With r²SCAN, we obtain for cubic vanadium manganese germanide V₇Mn₈Ge (space group Pm3̄m, No. 221) a formation energy of -0.24 eV atom⁻¹.
With r²SCAN+U+rVV10, we obtain for Fe3(PO4)(OH)6·3H2O (space group Cmc21) a formation energy of -1.40 eV atom⁻¹.
With r²SCAN, we obtain for Sr2YSnN3 (space group P42/mcm) a formation energy of -0.94 eV atom⁻¹.
Calculations on orthorhombic rhodium vanadium sulfide RhVS₄ (space group Pnma, No. 62) with r²SCAN+rVV10 yield a formation energy of -0.77 eV atom⁻¹.